First-principles data

[LAK on r2SCAN geometries] a-InGaZnO₄ (cooling rate 270 K/ps), metal with a share of the trapped electrons at an O vacancy (charge 0) (remark: such values missed their lab check; a learned potential made the glass; some sites may ionize in a larger cell; some sites aren't minima in HSE06; some sites include a lasting rearrangement of the glass): size of the quadrupole coupling C_Q of ⁷¹Ga (mean over 20 sites where that is Ga) = 20.1 MHz, size of the quadrupole coupling C_Q of ⁷¹Ga (lowest of 20 sites where that is Ga) = 8.7 MHz, size of the quadrupole coupling C_Q of ⁷¹Ga (highest of 20 sites where that is Ga) = 35.1 MHz, scatter (1σ) of the size of the quadrupole coupling C_Q of ⁷¹Ga (over 20 sites where that is Ga) = 6.4 MHz, size of the quadrupole coupling C_Q of ⁷¹Ga (mean over the 16 sites where it's bonded to 3 O) = 20.6 MHz, size of the quadrupole coupling C_Q of ⁷¹Ga (mean over the 4 sites where it's bonded to 4 O) = 18.3 MHz
[r2SCAN+rVV10] α-cristobalite SiO2(101) with 4.9 single silanols per nm², band of the antisymmetric C-H stretch of CH3 bonded to Ga (4 modes per cell) at the reacting site after the step O-H* + GaMe3 → O-GaMe2* + CH4, 1.6 nm² cell (remark: such values missed their lab check in r2SCAN+rVV10; the product may have lower forms): harmonic wavenumber (intensity-weighted mean) = 3114 cm-1, anharmonic wavenumber (Morse estimate) = 2987 cm-1, harmonic wavenumber with D in place of H = 2304 cm-1